DFT results

crystal  symmetry  case  theory  remark  result
Sn2Ge3SeTe4  R3m, #160  -2.4% biaxial strain in the (11-20) plane  rVV10  -  strain energy per atom 8.213 meV/atom; average in-plane stress (tensile positive) -1.922 GPa
Ge7Si3  R3m  +2.4% biaxial strain in the (11-20) plane  DFT (PBEsol)  -  strain energy per atom 13.17 meV/atom; average in-plane stress (tensile positive) 3.839 GPa
LN-type ZnSnO3  -  +3% uniaxial strain along [1-100]  DFT (PBEsol)  -  strain energy per atom 6.683 meV/atom; σ (uniaxial, tension positive) 6.290 GPa
Ga3BP4  P-4m2, #115  +2.25% biaxial strain in the (001) plane  GFN1-xTB (tight binding)  -  strain energy per atom 7.817 meV/atom; average in-plane stress (tensile positive) 2.732 GPa
CdP2  Pna21  +2.4% biaxial strain in the (001) plane  DFT (PBEsol)  -  strain energy per atom 8.092 meV/atom; average in-plane stress (tensile positive) 2.325 GPa
HPbSeCl  C2/m, #12  +1.5% biaxial strain in the (001) plane  r2SCAN+rVV10  -  strain energy per atom 0.605 meV/atom; average in-plane stress (tensile positive) 0.283 GPa
Ge3Ga3Sb3SeS2  P31m, #157  -1% uniaxial strain along [11-20]  r2SCAN+D3(BJ)  -  strain energy per atom 0.692 meV/atom; σ (uniaxial, tension positive) -0.845 GPa
Mn3FeNi2  P4/mmm, #123  +3% biaxial strain in the (110) plane  SevenNet-l3i5 (machine-learned potential)  -  strain energy per atom 24.50 meV/atom; average in-plane stress (tensile positive) 10.30 GPa
TiNi2  Fd-3m, #227  -1.6% uniaxial strain along [001]  PET-OMAD-S (machine-learned potential)  -  strain energy per atom 1.814 meV/atom; σ (uniaxial, tension positive) -2.954 GPa
Cd2Hg3STe4  Cm  -2.4% uniaxial strain along [010]  DFT (PBEsol)  -  strain energy per atom 2.456 meV/atom; σ (uniaxial, tension positive) -1.008 GPa
Ga2Al2PAs3  Fmm2, #42  +1.5% biaxial strain in the (001) plane, other dimensions held  DFT (PBEsol)  -  strain energy per atom 5.060 meV/atom; average in-plane stress (tensile positive) 2.367 GPa
Cu3Au-type Pd3Sn  -  +2% biaxial strain in the (110) plane  rSCAN  -  strain energy per atom 9.858 meV/atom; average in-plane stress (tensile positive) 4.951 GPa
Ga3AlPAs3  Amm2, #38  +1.5% biaxial strain in the (001) plane, other dimensions held  MS-B86bl  -  strain energy per atom 5.132 meV/atom; average in-plane stress (tensile positive) 2.287 GPa
SrOs2O6  P-31m, #162  +1% biaxial strain in the (0001) plane  DFT-LDA  -  strain energy per atom 2.390 meV/atom; average in-plane stress (tensile positive) 2.868 GPa
Ba2Ag5LaSe5S  Cm, #8  +1% biaxial strain in the (010) plane  PET-OMat-S (machine-learned potential)  -  strain energy per atom 1.227 meV/atom; average in-plane stress (tensile positive) 0.729 GPa
KRbLaYTe4  P2/m, #10  +1.6% biaxial strain in the (001) plane, other dimensions held  PET-OMat-S (machine-learned potential)  -  strain energy per atom 3.798 meV/atom; average in-plane stress (tensile positive) 0.941 GPa
GeTe2  Pbcn, #60  +6.75% shear strain between [100] and [001]  DFT-LDA  -  strain energy per atom 9.111 meV/atom; shear stress 1.542 GPa
Sr2Ca2Bi2S  I4/mmm, #139  -3% uniaxial strain along [001]  AM05  -  strain energy per atom 8.084 meV/atom; σ (uniaxial, tension positive) -2.660 GPa
ordered Sn0.6Si0.3Ge0.1  R3m, #160  +1% uniaxial strain along [11-20]  GFN1-xTB (tight binding)  -  strain energy per atom 0.410 meV/atom; σ (uniaxial, tension positive) 0.483 GPa
YSc2AlN4  R-3m  +1.6% biaxial strain in the (10-10) plane, other dimensions held  r2SCAN meta-GGA  -  strain energy per atom 8.956 meV/atom; average in-plane stress (tensile positive) 7.580 GPa
chalcopyrite ZnSnN2  I-42d, #122  -1% biaxial strain in the (001) plane  r2SCAN+D3(BJ)  -  strain energy per atom 1.460 meV/atom; average in-plane stress (tensile positive) -1.775 GPa
rock-salt NaF  Fm-3m  -3% biaxial strain in the (111) plane  PBEsol+D3  -  strain energy per atom 6.643 meV/atom; average in-plane stress (tensile positive) -3.028 GPa
InGa2N2As  Imm2, #44  +0.75% biaxial strain in the (001) plane  MACE-MPA-0 (machine-learned potential)  doubtful: it relaxed to a cell whose proportions differ from the given one's by over 8%  strain energy per atom 0.438 meV/atom; average in-plane stress (tensile positive) 0.569 GPa
chalcopyrite CuGaS2  I-42d, #122  -3% uniaxial strain along [110]  DFT (PBEsol)  -  strain energy per atom 5.542 meV/atom; σ (uniaxial, tension positive) -3.224 GPa
stannite CuZn2InS4  I-42m, #121  +2.4% uniaxial strain along [110]  PET-MAD-S 1.6 (machine-learned potential)  -  strain energy per atom 2.679 meV/atom; σ (uniaxial, tension positive) 1.763 GPa
TiSnPtS6  R3  -1.2% biaxial strain in the (0001) plane  r2SCAN+D3(BJ)  -  strain energy per atom 2.884 meV/atom; average in-plane stress (tensile positive) -1.868 GPa
Ta4Au  I4/m  -1% biaxial strain in the (110) plane  PET-OMAD-S (machine-learned potential)  -  strain energy per atom 2.426 meV/atom; average in-plane stress (tensile positive) -2.228 GPa
Cu4Sn  I4/m, #87  +1.6% biaxial strain in the (001) plane  mBEEF  doubtful  strain energy per atom 1.171 meV/atom
beta-Al2TiO5  Cmcm  +1% uniaxial strain along [001]  PET-OMAD-S+D3(BJ) (machine-learned potential)  -  strain energy per atom 0.769 meV/atom; σ (uniaxial, tension positive) 2.389 GPa
AgCuAl2O4  P-6m2, #187  -2.4% biaxial strain in the (0001) plane  MACE-MPA-0 (machine-learned potential)  -  strain energy per atom 14.67 meV/atom; average in-plane stress (tensile positive) -9.537 GPa
2H-SiC  -  -1.6% uniaxial strain along [1-100]  EDIP (force field)  -  strain energy per atom 3.244 meV/atom; σ (uniaxial, tension positive) -6.265 GPa
zinc-blende ZnO  -  -2.4% uniaxial strain along [110], other dimensions held  Tersoff (force field)  -  strain energy per atom 5.192 meV/atom; σ (uniaxial, tension positive) -6.138 GPa